DFT results

Formula; Case; Method; Remark; Result
amorphous In-Ga-Zn-O (In:Ga:Zn = 1:2:1); "Zn atom (bonded to 4 O; 3.69 Å from the defect) at an O vacancy holding one H (charge -1; as H on metal; the missing O was bonded to 1 In, 1 Ga and 1 Zn; nearest metals In at 2.0 Å, Zn at 2.1 Å, Ga at 2.6 Å, Ga at 3.2 Å and Zn at 3.5 Å)"; HSE06 on r2SCAN geometries; "such values missed their lab check; a learned potential made the glass; metals trap two of the electrons, and in HSE06 such forms are almost never as stable as charge +1; includes a lasting rearrangement of the glass"; ⁶⁷Zn NQCC (C_Q) -18.4 MHz
reaction cyclo[CCHCHCHCH]* → CHCHCHCCH* on Si-terminated MnP-type RhSi(011) (axes b < a < c); -; optB88-vdW//rev-vdW-DF2; not checked against measurements; ΔEr (each adsorbed species calculated separately) 0.65 eV
clean Si(111)-2×2 with adatoms; band of the Si-H stretch of SiH bonded to four Si (one mode per cell) at the reacting site after the step BH3(g) → BH2* + H* (at an adatom and the nearest rest atom (bare Si and bare Si)), lateral cell size 1.5 nm²; rev-vdW-DF2; the product may have lower forms; ⟨d⟩ of the stretching bonds 1.510 Å
atomic Cl adsorbed on Si-terminated C54-TiSi2(111) precovered with 17.6 Ti per nm²; 1.36 nm² cell; rev-vdW-DF2; the program warned about an electronic state; "q_Bader(ads) -0.76 e; adsorption-induced work function change 0.14 eV; largest harmonic frequency of the adsorbed species 230 cm⁻¹"